PET-OMat-S (machine-learned potential) predicts that Mg₃Au₂Cu (Cmmm) (remark: without LO-TO splitting) has a top zone-centre optical mode of 275 cm-1.
HSE06 predicts that CsLiMnTe₂ (I4̄m2) (biaxially strained by -1.6% in the (001) plane) (remark: not the ground state; without LO-TO splitting) has a top zone-centre optical mode of 316 cm-1.